Computed values

Ca2PtIrO6 (C2/m, no. 12) by r²SCAN → E_form -1.85 eV per atom
La4Ti3O12 (P-1, no. 2) by r²SCAN → elastic tensor component C24 -3.6 GPa, elastic tensor component C25 2.4 GPa, elastic tensor component C26 4.7 GPa, elastic tensor component C34 -8.7 GPa, elastic tensor component C35 8.2 GPa, elastic tensor component C36 -1.2 GPa